Computed values

clean In0.5Ga0.5As(110) surface, O atom (bonded to H and C) of intact adsorbed acetic acid, θ = 0.69 nm⁻²
functional: PBEsol ΔSCF on r2SCAN+rVV10 geometries
remark: its lab check passed, but had no case like this; the alloy is an ordered stand-in; less sure, as electrons probably drifted into a level that the hole pulls down
O 1s core-level binding energy (CLBE, from the surface's pre-adsorption vacuum level, aligned to one measured peak): 538.67 eV

amorphous Al2O3 with 7.2 F per nm², surface O atom (bonded to 2 Al, and to Si of the adsorbate; 1.9 Å below the adsorbate-free surface's top heavy atom) beside reacted SiHCl3 (split into Cl2HSi (on O) and Cl (on Al)), coverage 0.90 per nm²
functional: HSE06 ΔSCF on r2SCAN+rVV10 geometries
remark: its lab check passed, but had no case like this; one small patch, and a learned potential made the glass; the surface is metastable, as it has a lower form; other products may be lower
O 1s core-level binding energy (CLBE, from the surface's pre-adsorption vacuum level, aligned to one measured peak): 538.67 eV
O 1s CLS relative to the substrate component: 0.95 eV

hydroxylated monoclinic ZrO2(-111) surface (4.5 bridging OH/nm²), surface O atom (bonded to H and Zr, and to Zr of the adsorbate; 0.4 Å above the adsorbate-free surface's top heavy atom) beside the adsorbed product of the step O-H* + ZrBr4 → O-ZrBr3* + HBr, θ = 0.75 nm⁻²
functional: r2SCAN ΔSCF on r2SCAN+rVV10 geometries
remark: its lab check passed, but had no case like this; the product may have lower forms
O 1s core-level binding energy (CLBE, from the surface's pre-adsorption vacuum level, aligned to one measured peak): 536.33 eV
O 1s CLS relative to the substrate component: 1.67 eV
initial-state contribution to the substrate-referenced oxygen 1s binding-energy shift: 0.79 eV
final-state term of ΔEB(O 1s) relative to the substrate peak: 0.88 eV

amorphous InGaZnO4 with 6.9 OH per nm², surface O atom (bonded to Ga, and to Ti of the adsorbate; 0.3 Å below the adsorbate-free surface's top heavy atom; one of 2 alike) beside the adsorbed product of the step O-H* + O-Ti(OiPr)3* → (O)2Ti(OiPr)2* + iPrOH (earlier: Ti(OiPr)4 binds at O-H and loses OiPr as iPrOH), coverage 0.86 per nm²
functional: HSE06 ΔSCF on r2SCAN+rVV10 geometries
remark: its lab check passed, but had no case like this; one small patch, and a learned potential made the glass; the surface is metastable, as it has a lower form; the product may have lower forms
O 1s core-level binding energy (CLBE, from the surface's pre-adsorption vacuum level, aligned to one measured peak): 535.12 eV
O 1s CLS relative to the substrate component: 0.58 eV

TiN(001)/m-HfO2(010)/TiN(001) stack with 3.7 extra O atoms per nm², O atom (bonded to 1 Ti at 1.87 Å and 2 Hf at 2.07 to 2.27 Å; 2.0 Å from the defect's centre; 2.1 Å into the monoclinic HfO2(010) from the electrode's outer plane) at a Ti vacancy (in the electrode's outer plane) in a stack
functional: PBEsol ΔSCF on r2SCAN geometries
remark: atoms' shifts narrowly missed their lab check; one small model of the interface; includes a wider rearrangement of the stack; atoms move off their sites; the oxide's binding energies are probably too high
O 1s XPS peak position in binding energy (EF = 0, calibrated to one measured peak): 530.88 eV

(101) surface of α-cristobalite SiO2 with a single-silanol density of 4.9 nm⁻², surface O atom (bonded to Si, and to V of the adsorbate; 0.3 Å below the adsorbate-free surface's top heavy atom) beside the adsorbed product of the step O-H* + V(NMe2)4 → O-V(NMe2)3* + HNMe2, θ = 0.61 nm⁻²
functional: r2SCAN ΔSCF on r2SCAN+rVV10 geometries
remark: its lab check passed, but had no case like this; the product may have lower forms
O 1s core-level binding energy (CLBE, from the surface's pre-adsorption vacuum level, aligned to one measured peak): 536.38 eV
O 1s CLS relative to the substrate component: -1.59 eV
initial-state contribution to the substrate-referenced oxygen 1s binding-energy shift: -0.70 eV
final-state term of ΔEB(O 1s) relative to the substrate peak: -0.89 eV

OH-terminated MgO(111) with a bridging OH density of 13.1 nm⁻², surface O atom (bonded to H and Mg, and to Si of the adsorbate; donating an H bond to O; 0.7 Å above the adsorbate-free surface's top heavy atom) beside intact adsorbed SiH2Cl2, θ = 1.09 nm⁻²
functional: PBEsol ΔSCF on r2SCAN+rVV10 geometries
remark: its lab check passed, but had no case like this; at best metastable, as a reacted form is lower; a bond of the surface opens
O 1s core-level binding energy (CLBE, from the surface's pre-adsorption vacuum level, aligned to one measured peak): 535.38 eV
O 1s CLS relative to the substrate component: 3.02 eV

bare Mo(110), O atom (bonded to C and Hf) of intact adsorbed Hf(OtBu)4, coverage 0.65 per nm²
functional: r2SCAN ΔSCF on r2SCAN+rVV10 geometries
remark: its lab check passed, but had no case like this
O 1s core-level binding energy (CLBE, Fermi-level reference, aligned to one measured peak): 531.10 eV

clean Si(100)-p(2×2) with buckled dimers, O atom (in O4Ru; bonded to Ru, and to Si of the surface; O-Ru 2.01 Å, O-surface Si 1.63 Å; one of 2 alike) of reacted RuO4 (inserted into a surface Si-Si bond), θ = 0.85 nm⁻²
functional: r2SCAN ΔSCF on r2SCAN+rVV10 geometries
remark: its lab check passed, but had no case like this; other products may be lower
O 1s core-level binding energy (CLBE, from the surface's pre-adsorption vacuum level, aligned to one measured peak): 534.41 eV

hydroxylated bixbyite Y2O3(111), with 3.1 bridging OH per nm², surface O atom (bonded to 3 Y, and to Al of the adsorbate; 0.3 Å below the adsorbate-free surface's top heavy atom) beside the adsorbed product of the step O-H* + AlMe3 → O-AlMe2* + CH4, coverage 0.52 per nm²
functional: r2SCAN ΔSCF on r2SCAN+rVV10 geometries
remark: its lab check passed, but had no case like this; the product may have lower forms
O 1s core-level binding energy (CLBE, from the surface's pre-adsorption vacuum level, aligned to one measured peak): 533.66 eV
O 1s CLS relative to the substrate component: 0.77 eV
initial-state contribution to the substrate-referenced oxygen 1s binding-energy shift: 0.20 eV
final-state term of ΔEB(O 1s) relative to the substrate peak: 0.57 eV

AlN(0001) surface with 3/4 of the topmost Al atoms terminated by OH and the remaining 1/4 by H2O, surface O atom (bonded to Al, and to Si of the adsorbate; level with the adsorbate-free surface's top heavy atom) beside intact adsorbed SiH2Cl2, θ = 1.00 nm⁻²
functional: HSE06 ΔSCF on r2SCAN+rVV10 geometries
remark: its lab check passed, but had no case like this; the slab has an unscreened polarization field; the surface is metastable, as it has a lower form; the slab's own field lowers the top's lines by roughly 0.55 eV against the substrate's; at best metastable, as a reacted form is lower; a bond of the surface opens
O 1s core-level binding energy (CLBE, from the surface's pre-adsorption vacuum level, aligned to one measured peak): 535.43 eV

TiN(111)–orthorhombic Hf0.5Zr0.5O2–TiN(111) sandwich structure with its oxygen content raised by 5.6 atoms/nm², added O atom (bonded to 1 Hf at 2.04 Å and 3 Ti at 2.13 to 2.15 Å; 1.2 Å outside the electrode's outer plane that the polarization points towards) at interstitial O (1.2 Å outside the electrode's outer plane that the polarization points towards) in a stack
functional: r2SCAN ΔSCF
remark: atoms' shifts narrowly missed their lab check; one small model of the interface; the oxide has a head-to-head domain wall; includes a wider rearrangement of the stack; atoms move off their sites; the oxide's binding energies are probably too high
O 1s XPS peak position in binding energy (EF = 0, calibrated to one measured peak): 531.40 eV

hydroxylated (-111) face of monoclinic-phase HfO2 bearing 2.3 terminal and 2.3 bridging OH groups per square nanometer, surface O atom (bonded to 3 Hf, and to Al of the adsorbate; 1.4 Å below the adsorbate-free surface's top heavy atom) beside intact adsorbed AlHMe2, θ = 0.76 nm⁻²
functional: HSE06 ΔSCF on r2SCAN+rVV10 geometries
remark: its lab check passed, but had no case like this; a bond of the surface opens
O 1s core-level binding energy (CLBE, from the surface's pre-adsorption vacuum level, aligned to one measured peak): 535.15 eV
O 1s CLS relative to the substrate component: -0.05 eV

ZnO(10-10) (wurtzite, clean surface), surface O atom (bonded to 2 Zn, and to Si of the adsorbate; 0.5 Å above the adsorbate-free surface's top heavy atom) beside the adsorbed product of the step SiH3* → SiH2* + H* (earlier: SiH3(NiPr2) dissociates at its bond to NiPr2), θ = 0.75 nm⁻²
functional: PBEsol ΔSCF on r2SCAN+rVV10 geometries
remark: its lab check passed, but had no case like this; the product may have lower forms
O 1s core-level binding energy (CLBE, from the surface's pre-adsorption vacuum level, aligned to one measured peak): 536.41 eV
O 1s CLS relative to the substrate component: 0.79 eV

amorphous Ta2O5 with a surface OH density of 4.7 nm⁻², O atom (bonded to Mo, and to Ta of the surface) of intact adsorbed MoO2Cl2, θ = 0.79 nm⁻²
functional: PBEsol ΔSCF on r2SCAN+rVV10 geometries
remark: its lab check passed, but had no case like this; one small patch, and a learned potential made the glass; the surface is metastable, as it has a lower form
O 1s core-level binding energy (CLBE, from the surface's pre-adsorption vacuum level, aligned to one measured peak): 535.71 eV
O 1s CLS relative to the substrate component: 0.37 eV

Cu(111) (clean surface), O atom (bonded to C, and to Cu of the surface; accepting an H bond from O) of intact adsorbed 2,2,6,6-tetramethyl-3,5-heptanedione (enol), θ = 0.67 nm⁻²
functional: PBEsol ΔSCF on r2SCAN+rVV10 geometries
remark: its lab check passed, but had no case like this
O 1s core-level binding energy (CLBE, Fermi-level reference, aligned to one measured peak): 531.36 eV

Si0.5Ge0.5(100), with OH on each dimer's Si and H on its Ge, on alternate sides of the row, surface O atom (bonded to Si, and to Zr of the adsorbate; 0.1 Å above the adsorbate-free surface's top heavy atom) beside reacted ZrCp(NMe2)3 (turned into C11H24N3Zr (with H from the slab, on O)), coverage 0.82 per nm²
functional: r2SCAN ΔSCF on r2SCAN+rVV10 geometries
remark: its lab check passed, but had no case like this; one random arrangement of the alloy; other products may be lower
O 1s core-level binding energy (CLBE, from the surface's pre-adsorption vacuum level, aligned to one measured peak): 534.45 eV

OH/H-terminated Ge(100)-(2×1) (one of each per dimer, all OH on the same side of the dimer row), surface O atom (bonded to Ge, and to Si of the adsorbate; 0.1 Å above the adsorbate-free surface's top heavy atom) beside the adsorbed product of the step O-H* + SiH(NMe2)3 → O-SiH(NMe2)2* + HNMe2, θ = 0.78 nm⁻²
functional: r2SCAN ΔSCF on r2SCAN+rVV10 geometries
remark: its lab check passed, but had no case like this; the product may have lower forms
O 1s core-level binding energy (CLBE, from the surface's pre-adsorption vacuum level, aligned to one measured peak): 535.47 eV

Pd(111) (clean surface), O atom (bonded to C, and to Pd of the surface) of intact adsorbed Mo(CO)6, θ = 0.95 nm⁻²
functional: RPBE ΔSCF on r2SCAN+rVV10 geometries
remark: its lab check passed, but had no case like this; at best metastable, as a reacted form is lower
O 1s core-level binding energy (CLBE, Fermi-level reference, aligned to one measured peak): 530.74 eV

bare β-Ga2O3(010), surface O atom (bonded to 2 Ga, and to Si of the adsorbate; 0.1 Å above the adsorbate-free surface's top heavy atom) beside reacted trisilylamine (split into H8NSi3 (on Ga and O) and H (on Ga)), coverage 0.73 per nm²
functional: PBEsol ΔSCF on r2SCAN+rVV10 geometries
remark: its lab check passed, but had no case like this; the surface is metastable, as it has a lower form; other products may be lower
O 1s core-level binding energy (CLBE, from the surface's pre-adsorption vacuum level, aligned to one measured peak): 537.62 eV
O 1s CLS relative to the substrate component: 1.20 eV

clean anatase TiO2(101), surface O atom (bonded to 2 Ti, and to Al of the adsorbate; 0.1 Å above the adsorbate-free surface's top heavy atom; one of 2 alike) beside the adsorbed product of the step AlMe2* → AlMe* + Me* (earlier: AlMe3 monomer dissociates at its bond to Me), θ = 0.86 nm⁻²
functional: HSE06 ΔSCF on r2SCAN+rVV10 geometries
remark: its lab check passed, but had no case like this; the product may have lower forms
O 1s core-level binding energy (CLBE, from the surface's pre-adsorption vacuum level, aligned to one measured peak): 535.95 eV
O 1s CLS relative to the substrate component: 0.31 eV

bare h-La2O3(0001), surface O atom (bonded to 4 La; 1.0 Å below the adsorbate-free surface's top heavy atom) beside reacted Si2H6 (split into SiH3 (on O) and SiH3 (on La)), θ = 0.83 nm⁻²
functional: r2SCAN ΔSCF on r2SCAN+rVV10 geometries
remark: its lab check passed, but had no case like this; other products may be lower; a little less sure, as it converged slowly
O 1s core-level binding energy (CLBE, from the surface's pre-adsorption vacuum level, aligned to one measured peak): 532.93 eV

pseudomorphic Al0.25Ga0.75N on GaN(0001), added O atom (bonded to 4 Ga at 2.03 to 2.06 Å; 1.6 Å into the GaN from the interface at the Ga face (0001) of GaN) at an N vacancy with added O (charge +1; 1.6 Å into the GaN from the interface at the Ga face (0001) of GaN) in a stack
functional: PBEsol ΔSCF on HSE06 geometries
remark: atoms' shifts narrowly missed their lab check; one small model of the interface; the alloy is an ordered stand-in
oxygen 1s core-electron binding energy (ref. GaN VBM, single-line experimental calibration): 531.06 eV

W(001)/o-Hf0.5Zr0.5O2/W(001) capacitor with an excess of 6.0 O/nm², O atom (bonded to 1 W at 2.00 Å and 2 Zr at 2.09 to 2.12 Å; 3.4 Å from the defect's centre; 2.1 Å into the orthorhombic Hf0.5Zr0.5O2 from the electrode's outer plane that the polarization points towards) at C on O's site (in the electrode's outer plane that the polarization points towards) in a stack
functional: PBEsol ΔSCF on r2SCAN geometries
remark: atoms' shifts narrowly missed their lab check; one small model of the interface; the stack has a lower, rebuilt form; atoms move off their sites; the oxide's binding energies are probably too high
O 1s XPS peak position in binding energy (EF = 0, calibrated to one measured peak): 530.87 eV

monoclinic HfO2(010) film with Mo(110) top and bottom electrodes and 5.6 × 10¹⁴ cm⁻² of extra oxygen, O atom (bonded to 1 Hf at 2.10 Å and 3 Mo at 2.11 to 2.29 Å; 2.2 Å from the defect's centre; 1.5 Å into the monoclinic HfO2(010) from the electrode's outer plane) at an O vacancy (1.7 Å into the monoclinic HfO2(010) from the electrode's outer plane) in a stack
functional: LAK ΔSCF on r2SCAN geometries
remark: atoms' shifts narrowly missed their lab check; one small model of the interface; the oxide's binding energies are probably too high
O 1s XPS peak position in binding energy (EF = 0, calibrated to one measured peak): 530.62 eV

amorphous Al2O3 film with W(110) top and bottom electrodes and 6.2 × 10¹⁴ cm⁻² of extra oxygen, O atom (bonded to 2 Al at 1.77 to 1.87 Å and 1 W at 2.53 Å; bonded to the added W; 4.6 Å into the amorphous Al2O3 from the electrode's outer plane) at W on Al's site (2.4 Å into the amorphous Al2O3 from the electrode's outer plane) in a stack
functional: LAK ΔSCF on r2SCAN geometries
remark: atoms' shifts narrowly missed their lab check; one small model of the interface; the stack has a lower, rebuilt form; includes a wider rearrangement of the stack; the oxide's binding energies are probably too high
O 1s XPS peak position in binding energy (EF = 0, calibrated to one measured peak): 529.95 eV

bare C54-phase TiSi2(001), O atom (bonded to S, and to Si and Ti of the surface) of intact adsorbed SO2, θ = 0.64 nm⁻²
functional: PBEsol ΔSCF on r2SCAN+rVV10 geometries
remark: its lab check passed, but had no case like this; the thin slab distorts; the surface is metastable, as it has a lower form; at best metastable, as a reacted form is lower
O 1s core-level binding energy (CLBE, Fermi-level reference, aligned to one measured peak): 532.09 eV

monoclinic HfO2(010) film with W(110) top and bottom electrodes and 5.6 × 10¹⁴ cm⁻² of extra oxygen, O atom (bonded to 2 W at 2.08 to 2.23 Å, 1 Hf at 2.17 Å and 1 La at 2.79 Å; bonded to the added La; 1.7 Å into the monoclinic HfO2(010) from the electrode's outer plane) at La on Hf's site (2.7 Å into the monoclinic HfO2(010) from the electrode's outer plane) in a stack
functional: PBEsol ΔSCF on r2SCAN geometries
remark: atoms' shifts narrowly missed their lab check; one small model of the interface; includes a wider rearrangement of the stack; atoms move off their sites; the oxide's binding energies are probably too high
O 1s XPS peak position in binding energy (EF = 0, calibrated to one measured peak): 530.56 eV

hydroxylated bixbyite In2O3(111), with 3.4 bridging OH per nm², O atom (in C2H3O2; bonded to C, and to In of the surface) of reacted acetic acid (split into C2H3O2 (on In) and H (on O)), coverage 0.56 per nm²
functional: r2SCAN ΔSCF on r2SCAN+rVV10 geometries
remark: other products may be lower
O 1s core-level binding energy (CLBE, from the surface's pre-adsorption vacuum level, aligned to one measured peak): 536.17 eV
O 1s CLS relative to the substrate component: 2.30 eV
initial-state contribution to the substrate-referenced oxygen 1s binding-energy shift: 0.91 eV
final-state term of ΔEB(O 1s) relative to the substrate peak: 1.39 eV